Crystal; Space group; Functional; Result; experiment
K4TeI2; P4_122, no. 91; r²SCAN+rVV10; "calculated density 2.35 g/cm3; energy above the convex hull of competing phases 118 meV per atom; cohesive energy 2.67 eV/atom"; -
CoAuSe2Br4; P2_1, no. 4; r²SCAN+rVV10; "calculated density 6.12 g/cm3; energy above the convex hull of competing phases 90 meV per atom; cohesive energy 2.76 eV/atom"; -
NaLiGa2S4; I-4, no. 82; r²SCAN+rVV10; "calculated density 2.90 g/cm3; energy above the convex hull of competing phases 22 meV per atom; cohesive energy 3.78 eV/atom"; -
ZnGeN2; P-4m2, no. 115; r2SCAN; "calculated density 6.09 g/cm3; energy above the convex hull of competing phases 49 meV per atom; cohesive energy 3.99 eV/atom"; -
CsNa4Au; I4/mcm, no. 140; r2SCAN; "calculated density 2.69 g/cm3; energy above the convex hull of competing phases 20 meV per atom; cohesive energy 1.52 eV/atom; density of states at the Fermi energy 0.39 per eV per atom"; -
CsAgO; I4/mmm; r²SCAN+rVV10; "calculated density 5.42 g/cm3; energy above the convex hull of competing phases -45 meV per atom; cohesive energy 3.15 eV/atom"; CsAgO (KAgO type, I-4): density 5.26 g/cm³ (X-ray density)
RbRu3O5N; P2_1/m, no. 11; r²SCAN+rVV10; "calculated density 5.39 g/cm3; energy above the convex hull of competing phases 132 meV per atom; cohesive energy 4.97 eV/atom"; -
Sr4Sn3VO12; P2_1, no. 4; r²SCANh; calculated density 6.17 g/cm3; -